DFT results

Ba₄AsBrCl₄ in Cm was studied in HSE06, where its average distance from Br to its 4 nearest neighbors equals 3.305 angstrom and its average distance from Cl to its 4 nearest neighbors equals 3.212 angstrom. Within r2SCAN, AgH₃NBr in P2₁/m is found to have an average distance from Br to its 4 nearest neighbors of 2.602 angstrom. Pb₃S₂Br₂ in C2/m was studied in r2SCAN, where its average distance from Br to its 4 nearest neighbors equals 3.204 angstrom. Within r2SCAN, Ca₂Li₂Br₃Cl₃ in P1 is found to have an average distance from Br to its 4 nearest neighbors of 2.832 angstrom. InNa₂SbI₃Br₃ in P1 was studied in r2SCAN, where its average distance from Br to its 4 nearest neighbors equals 3.091 angstrom.